Simulation summary

* zinc-blende InP in F-43m, at 4 GPa: GW (G0W0@PBE) calculated smallest direct gap 1.540 eV [observed: InP (sphalerite, F-43m) at ambient pressure: band gap 1.35 eV (at Γ)]
* tetragonal Sc2AlC2 in #139: DFT (PBE) density of states within about 0.2 eV of the Fermi level 0.525 states/eV per atom
* Al3Pt in Pm-3n: DFT (PBEsol) density 7.609 g/cm³, mean distance to the nearest neighbour 2.542 Å, lattice constant a 4.939 Å, mean distance from the Al site to its 14 nearest neighbours 2.870 Å
* cubic AlB3N4 in #215: DFT (PBE) volume 7 Å³/atom